DFT-LDA run on 1T-titanium disulphide (P-3m1), neutral native sulfur interstitial (S_i), +1% biaxial (0001) strain, 27-atom supercell, Ti-rich conditions finished: E_f = 3.79 eV
DFT (PBE) run on SnSi3Ge4 (Pm), neutral germanium-on-silicon antisite defect (Ge_Si) (next to 1 Ge and 3 Si), 32-atom simulation cell, with respect to the elemental phases (remark: doubtful) finished: E_f = -0.07 eV
DFT (PBEsol) run on GaAlN2 (P3m1), neutral gallium vacancy (V_Ga), 36-atom simulation cell, with respect to the elemental phases finished: E_f = 7.67 eV
DFT (PBE) run on LiCoF4 (P21/c), neutral Li vacancy, 36-atom cell, from the pure elements (remark: not the ground state; doubtful) finished: E_f = 5.02 eV